First-principles data

Task: estimate the PBEsol result for Zr2RuC in P63/mmc.
Answer: bulk modulus 189 GPa

Task: estimate the PET-OMAD-S (machine-learned potential) result for CaAl2Se4 in I-4.
Answer: bulk modulus 27 GPa

Q: What does PBEsol give for antifluorite sodium telluride (under 4 GPa pressure)?
A: The bulk modulus is 36 GPa.

Experiment gives SrO (Fm-3m) at ambient pressure a bulk modulus of 87.3 GPa (298 K, adiabatic).
Q: What does PET-OMAD-S (machine-learned potential) give for rocksalt strontium oxide (under 9 GPa pressure)?
A: The bulk modulus is 131 GPa.

Task: estimate the MACE-MPA-0 (machine-learned potential) result for TiMoSiC in P63mc.
Answer: bulk modulus 166 GPa

Experimentally, unstrained ZnSe (F-43m) has a bulk modulus of 64.57 GPa.
Q: What does PBEsol give for zincblende zinc selenide in F-43m (biaxial ε_∥ = +0.75%, (001) plane)?
A: The bulk modulus is 64 GPa.

Task: estimate the PBEsol result for GaB2P3 in P3m1.
Answer: bulk modulus 123 GPa

Task: estimate the PET-OMAD-S (machine-learned potential) result for ZrSiC2 in P3m1.
Answer: bulk modulus 157 GPa

Task: estimate the PBEsol result for PbTiS3 in P4mm.
Answer: bulk modulus 33 GPa

Experiment gives CaCu2Si2 (I4/mmm) a bulk modulus of 93 GPa.
Q: What does PBEsol give for CaCu2Si2 in I4/mmm?
A: The bulk modulus is 102 GPa.

Q: What does rSCAN give for half-Heusler TiNiGe in F-43m?
A: The bulk modulus is 162 GPa.

Task: estimate the PET-OMAD-S (machine-learned potential) result for Ga3NP2 in P3m1.
Answer: bulk modulus 96 GPa